Calculations on a Fe-on-Nb substitution (Fe_{Nb}) in Ca2Nb2O7 (calcium pyroniobate) [Fd-3m] (site fraction 1/8) with vdW-DF2 (remark: doubtful: it includes the strain energy of another functional's geometry) yield a ΔE_sub of 6.44 eV.

With r2SCAN+rVV10, we obtain for an Au-on-Ni substitution (Au_{Ni}) in Ni-Ag-Cu-Al compound NiAgCu2Al6 [P3m1] (site fraction 1/4) a DOS within ~0.4 eV of EF of 0.255 states/eV per atom.

Calculations on 1T-tantalum disulphide [P-3m1] with DFT-r2SCAN yield a DOS within ~0.4 eV of EF of 0.452 states/eV per atom.

Calculations on La4Cu8Ge2SbP5 [Fmm2] with r2SCAN+SOC yield a calculated band gap of 0.00 eV.

Calculations on the (100) surface plane of W-Fe-Pt compound WFePt2 [I4/mmm] (5.7 Å thick film) with DFT-r2SCAN yield a calculated band gap of 0.00 eV.

Calculations on the (110) surface of Sr2Zn3 [Cmce] (9.9 Å film) with r2SCAN-L yield a DOS within ~0.2 eV of EF of 0.665 states/eV per atom.

With PET-MAD-S 1.6+D3(BJ) (machine-learned potential), we obtain for the (100) surface plane of CsNa2TaS4 (cesium sodium tantalum sulfide) [I-42m] (7.2 Å thick film) an E_surf of 0.32 J/m^2.

With SevenNet-l3i5 (machine-learned potential), we obtain for the Ba-Ca-Mn-Bi compound BaCaMn4Bi4 [Pm] (remark: not the ground state; doubtful: it relaxed to a cell whose proportions differ from the given one's by over 8%) a polycrystalline shear modulus in the Voigt-Reuss-Hill approximation of 11.08 GPa, a Young's modulus (Voigt–Reuss–Hill average) of 29.11 GPa, a maximum zone-centre vibrational frequency of the computational cell of 186.4 cm⁻¹, an energy of mixing ΔE_mix (reference states: CaMn2Bi2 and BaMn2Bi2, both in space group P21/m) of 14.73 meV atom⁻¹, a Hill-averaged Poisson ratio of 0.313 and an aggregate compressional wave velocity VP of 2.339 km/s.

With DFT-HSE06, we obtain for lithium azide (LiN3) [C2/m] a shortest interatomic distance of 1.164 angstrom.

Calculations on neutral antisite Ag on the Au sublattice (Ag_{Au}) (next to 2 Ag, 7 Au and 2 Ge) in Au6Ag2Ge (gold silver germanide) [Cmmm] (27-atom cell, chemical potentials of the pure elements) with PET-OMAD-S (machine-learned potential) yield a formation energy of -0.04 eV.

With DFT-PBEsol, we obtain for the (100) surface of MgCu2SiS4 [I-42m] (5.4 Å film) an E_vac − E_CBM of 4.24 eV.

Calculations on Zr substituting for Ag in L12 Pt3Ag [Pm-3m] (1 in 8) with DFT-r2SCAN yield a DOS within ~0.4 eV of EF of 0.793 states/eV per atom.